| compound | space group | system | functional | remark | result |
|---|---|---|---|---|---|
| 700 °C-grown Ge_(1−x)Si_x:Ga (x = 50%, Ga concentration 10^19.85 cm⁻³) | - | - | VASP (PBEsol with hybrid band edges) | - | log₁₀ of the hole density in cm⁻³ 19.85; acceptor depth 0.0256 eV; supersaturation Δμ -0.0133 eV |
| orthorhombic Ni₃Sb | - | (001) face | learned potential, on a structure that it relaxed and DFT didn't | - | hydrogen adatom adsorption energy Ead predicted by an ML potential on its own relaxed structure -0.68 eV; nitrogen adatom adsorption energy Ead predicted by an ML potential on its own relaxed structure 0.22 eV; adsorption energy of H relative to that of N from a machine-learned potential (structures relaxed with the same potential) -0.90 eV |
| LiNi₂Ga | No. 225 | - | r2SCAN meta-GGA | - | volume per atom 11.2 Å3/atom |
| W₁₀NiC₁₀ | No. 156 | - | r2SCAN meta-GGA | - | formation energy from the elements -0.05 eV atom⁻¹ |
| BaAl₄ | No. 139 | - | DFT (PBE) | - | volume per atom 23.7 Å3/atom |
| Zn3V2O8 | Imm2 | - | r2SCAN meta-GGA | - | magnetization M 0.00 μB/atom |
| Si: the Si(001) surface with 4 O and 1 H added, structure 973068 | - | - | Our DFT code (PBEsol) | - | net change in energy since the start -6.87 eV |
| sodium-doped SnSe with a dopant concentration of 10^19.95 cm⁻³, grown at 200 °C and anion share 1 | - | - | Our DFT code (r2SCAN) | - | log₁₀ of the hole density in cm⁻³ 19.95; acceptor depth 0.00104 eV; common logarithm of the compensating charge per cubic centimetre 12.86; supersaturation Δμ 0.0961 eV |
| BaPd₂As₂ | No. 139 | (112) face | r2SCAN meta-GGA | - | workfunction 3.72 eV |
| ZrTeSe | No. 12 | (40-3) face | r2SCAN+rVV10 | may be polar | surface energy γ 0.28 J/m^2 |
| CsCl-type ZrIr | - | (110) face | r2SCAN meta-GGA | - | surface energy γ 1.36 J/m^2 |
| NaCuZnS₂ | No. 156 | - | r2SCAN meta-GGA | - | calculated smallest direct gap 0.63 eV |